First-principles data

AgNbN2 (space group R-3m) | r²SCAN+rVV10 | density: 7.12 g/cm³ | energy above competing phases: 237 meV/atom | cohesive energy: 5.41 eV/atom
Cr₃Te₄ (space group #221) | r²SCAN | density: 6.25 g/cm³ | energy above competing phases: 215 meV/atom | cohesive energy: 3.03 eV/atom | states at Fermi level: 0.37 per eV per atom
BiGaO₃ (space group #26) | r²SCAN | density: 8.44 g/cm³ | cohesive energy: 4.39 eV/atom
ZnAl₂GeSb₄ (space group #17) | r²SCAN+rVV10 | density: 4.92 g/cm³ | energy above competing phases: 19 meV/atom | cohesive energy: 3.17 eV/atom
LiBO2 (space group P-4m2) | r²SCAN | density: 2.94 g/cm³ | cohesive energy: 5.76 eV/atom [expt.: LiBO2 (phase not stated): density 2.18 g/cm³ (298 K, monoclinic)]
ScW₂C₃ (space group #194) | PBEsol | density: 11.73 g/cm³ | energy above competing phases: 112 meV/atom | states at Fermi level: 0.42 per eV per atom
Cs4Mg3Cl2F8 (space group Cmce) | r²SCAN | density: 3.93 g/cm³ | energy above competing phases: 50 meV/atom | cohesive energy: 4.25 eV/atom
Ti₁₁Ge₄Si (space group #97) | r²SCAN | density: 5.45 g/cm³ | cohesive energy: 5.04 eV/atom | states at Fermi level: 1.019 per eV per atom
BaCu₂O₂ (space group #141) | r²SCAN+U | density: 5.99 g/cm³ | energy above competing phases: -43 meV/atom
ScTi₄N₅ (space group #166) | r²SCAN | density: 5.19 g/cm³ | energy above competing phases: 2 meV/atom | cohesive energy: 6.66 eV/atom | states at Fermi level: 0.38 per eV per atom
Fe7Ga (space group Im-3m) | r²SCAN | density: 8.03 g/cm³ | energy above competing phases: -5 meV/atom | cohesive energy: 4.51 eV/atom | states at Fermi level: 0.39 per eV per atom
SrScO(BO₃) (space group #62) | r²SCAN | density: 3.93 g/cm³ | energy above competing phases: 31 meV/atom | cohesive energy: 6.65 eV/atom